crystal & space group & system & functional & remark & result \\
\hline
the reaction CHCHC* → CHCC* + H* on Si-terminated C49-TiSi2(021) (axes a < c < b) & - & - & rev-vdW-DF2 & not checked against measurements & reaction energy with each species adsorbed separately 0.44 eV \\
cubic AsGa & No. 216 & compressive loading in the [110] direction, uniaxial stress state & HSE06 on r2SCAN geometries & not checked against measurements; a rough estimate, from a coarse k-mesh; in r2SCAN an instability sets in before the peak & compressive σ_ideal (est. at r2SCAN ε_peak) 27.5 GPa \\
a-In–Ga–Zn–O with cation ratio In:Ga:Zn = 1:1:2 & - & Zn atom (bonded to 4 O and 1 H; to 4 O without the defect; 2.03 Å from the defect) at an O vacancy holding one H (charge +1; as H on metal; the missing O was bonded to 2 Ga and 1 Zn; nearest metals Ga at 1.7 Å, Ga at 1.9 Å, Zn at 2.0 Å, In at 3.2 Å and Zn at 3.4 Å) & DFT-r2SCAN & not checked against measurements; a learned potential made the glass; without the cell's charged background, about 0.2 eV higher per unit of positive charge; with the core hole its sign may differ & Zn 1s XPS binding energy shift (initial-state approximation) referenced to the mean of all Zn sites in the defect-free film 0.35 eV; initial-state Zn 1s core-level binding energy shift relative to the same atom in the defect-free structure 0.45 eV \\
nitrogen substituting for oxygen in amorphous indium gallium zinc oxide (In:Ga:Zn = 3:2:1) & - & - & HISS & a learned potential made the glass; not checked against measurements, and a related check on crystals missed; a single hole may be bound too weakly & σ[ε(+1/0)], site-to-site 0.39 eV; σ[ε(0/-1)], site-to-site 0.34 eV; site-to-site spread (1σ) in the (+1/0) defect level position above Ev 0.37 eV; site-to-site spread (1σ) in the (0/-1) defect level position above Ev 0.37 eV \\
a-In–Ga–Zn–O with cation ratio In:Ga:Zn = 2:1:2 & - & O atom (bonded to 2 In, 1 Ga and 1 Zn; 3.15 Å from the defect) at interstitial H (charge -1; as H on metal; nearest metals In at 1.8 Å, In at 2.0 Å, In at 3.0 Å, Ga at 3.0 Å and Zn at 3.2 Å) & DFT-r2SCAN & such values missed their lab check; a learned potential made the glass; usually not the lowest form at this charge & oxygen-17 quadrupolar coupling C_Q -1.47 MHz; ηQ 0.44 \\
beta-Si3N4 & P63/m & C on N's site next to C on Si's site, charge +3, on the N site with 3 Si at 1.73 to 1.74 Å & DFT-r2SCAN & - & Bader effective charge of an individual Si atom at a distance of 3.1 Å from the defect center 3.07 e; avg. Bader charge (2 Si sites, 3.2 Å from defect center) 3.08 e; Bader effective charge of an individual Si atom at a distance of 3.3 Å from the defect center 3.07 e; Bader effective charge of an individual Si atom at a distance of 3.4 Å from the defect center 3.05 e; Bader effective charge of an individual Si atom at a distance of 3.5 Å from the defect center 3.04 e; Bader effective charge of an individual Si atom at a distance of 3.6 Å from the defect center 3.08 e \\
hydroxyl-terminated MgO(111) slab with 13.1 bridging OH per nm², modified by substituting Cl for 6.6 OH per nm² & - & 0.92 nm² slab cell & r2SCAN+rVV10 & - & mean Bader charge per added chlorine atom bonded to 3 Mg -0.87 e; r(Cl-Mg), average bond length for added Cl atoms bonded to 3 Mg 2.434 Å \\
silanol-terminated alpha-quartz SiO2(0001) (9.7 OH nm⁻², all geminal) & - & ordered monolayer of the aminosilane C22H49NSi (O-H* + R-SiMe2(NMe2) → O-SiMe2R* + HNMe2, R = octadecyl), grafting density 3.25 molecules/nm², 2 per simulation cell & optB88-vdW on rev-vdW-DF2 geometries & this kind of calculation missed its lab check; such changes were mostly too negative & surface-dipole contribution to the work function change on coating (vacuum-level step, no band bending) -1.25 eV \\
Se–Hf pair (neutral atoms, isolated) & - & lowest electronic state found, head-on collision, vs. center-of-mass energy & scalar-relativistic PBE0 & not checked against measurements; lacks spin-orbit coupling, which matters here & minimum internuclear distance at a collision energy of 1 eV 1.780 Å; minimum internuclear distance at a collision energy of 3 eV 1.728 Å; minimum internuclear distance at a collision energy of 10 eV 1.606 Å; minimum internuclear distance at a collision energy of 30 eV 1.416 Å; minimum internuclear distance at a collision energy of 100 eV 1.145 Å; minimum internuclear distance at a collision energy of 300 eV 0.903 Å \\
tetragonal CaGe2Pt2 & No. 129 & crystal structure from r2SCAN & r2SCAN + SOC & - & ballistic conductance per unit area across the (001) plane 0.152 ×10¹⁵ S/m²; ballistic conductance per unit area across the (100) plane 0.625 ×10¹⁵ S/m²; ballistic conductance per unit area across the (110) plane 0.637 ×10¹⁵ S/m²; ballistic conductance per unit area across the (101) plane 0.581 ×10¹⁵ S/m²; ballistic conductance per unit area across the (111) plane 0.612 ×10¹⁵ S/m² \\
α-Al2O3 & R-3c & C on Al's site next to a vacancy of Al, charge 0, spin 1, about C1 symmetry, nucleus: O with 4 Al at 1.85 to 2.07 Å, 2.45 Å from the atom with the most spin & r2SCAN on HSE06 geometries & the ground state is unsure; in a test radical the isotropic part was over 25% off the all-electron value & ¹⁷O Fermi contact term -12.2 MHz; oxygen-17 anisotropic hyperfine constant b, defined by A∥ = a + 2b -12.6 MHz \\
reaction Al(CH3)3F* → Al(CH3)3* + F* on Al-terminated RuAl(100) precovered with 16.7 F per nm² & - & slab cell with a surface area of 1.07 nm² & RPBE//rev-vdW-DF2 & the barrier may be far too high, as the path may not begin at the reactant's lowest pose; the saddle has no imaginary mode on a rigid slab; the surface itself rearranges; the layer rearranges into a higher form than its reference, and a lower one may exist; the search may have missed a lower arrangement of the layer; it binds differently on the clean surface & ΔETS relative to the clean surface (gas-phase reference for both) 3.02 eV \\